crystal; space group; case; functional; result
trigonal WGaScO6; P-31c; on the lattice of ScInWO6; PBEsol; calculated direct gap Eg,dir 2.338 eV
trigonal AlIn3P2As2; P3m1; -3% uniaxial strain along [1-100]; HSE06; "calculated direct gap Eg,dir 0.995 eV; strain-induced change in total energy 6.770 meV/atom; uniaxial stress (tension positive) -2.782 GPa"